a relaxation time of 10 fs in r2SCAN with spin-orbit coupling predicts that NdCuOTe (P4/nmm) (temperature: 600, doping: 20) has a peak power factor with electrons at 600 K for 10 fs of 46.6 μW/(cm K²) and a peak power factor with holes at 600 K for 10 fs of 17.4 μW/(cm K²). a relaxation time of 10 fs in r2SCAN with spin-orbit coupling predicts that NaCuTe (P4/nmm) (temperature: 600, doping: 20) has a peak power factor with electrons at 600 K for 10 fs of 53.5 μW/(cm K²) and a peak power factor with holes at 600 K for 10 fs of 23.6 μW/(cm K²). a relaxation time of 10 fs in r2SCAN with spin-orbit coupling gives RbNbCl₆ (F-43m) (temperature: 600, doping: 21) a peak power factor with electrons at 600 K for 10 fs of 30.5 μW/(cm K²) and a peak power factor with holes at 600 K for 10 fs of 40.2 μW/(cm K²). a relaxation time of 10 fs in r2SCAN with spin-orbit coupling gives CeCu₂P₂ (P-3m1) (temperature: 600, doping: 21) a peak power factor with electrons at 600 K for 10 fs of 3.9 μW/(cm K²) and a peak power factor with holes at 600 K for 10 fs of 88.0 μW/(cm K²). a relaxation time of 10 fs in r2SCAN predicts that SrNdON (P4/mmm) (temperature: 600, doping: 20) has a peak power factor with electrons at 600 K for 10 fs of 23.6 μW/(cm K²) and a peak power factor with holes at 600 K for 10 fs of 39.3 μW/(cm K²). Boltzmann transport at a constant relaxation time (r2SCAN's bands fitted to HSE06's, with spin-orbit coupling) predicts that Y2SiCl2 (P-3m1) has a peak power factor with electrons at 600 K for 10 fs of 39.8 μW/(cm K²), a peak power factor with electrons at 600 K for 10 fs along the best axis of 58.3 μW/(cm K²), a peak power factor with holes at 600 K for 10 fs of 25.4 μW/(cm K²), a peak power factor with holes at 600 K for 10 fs along the best axis of 38.1 μW/(cm K²), a Seebeck coefficient without doping at 600 K of -200 μV/K and a conductivity mass with 10²⁰ electrons per cm³ at 600 K of 0.34 mₑ. a relaxation time of 10 fs in r2SCAN with spin-orbit coupling predicts that KCuTe (P6₃/mmc) (temperature: 600, doping: 20) has a peak power factor with electrons at 600 K for 10 fs of 41.5 μW/(cm K²) and a peak power factor with holes at 600 K for 10 fs of 20.3 μW/(cm K²). a relaxation time of 10 fs in r2SCAN with spin-orbit coupling gives Na₂AgBi (Cmcm) (temperature: 600, doping: 19) a peak power factor with electrons at 600 K for 10 fs of 30.9 μW/(cm K²) and a peak power factor with holes at 600 K for 10 fs of 47.4 μW/(cm K²).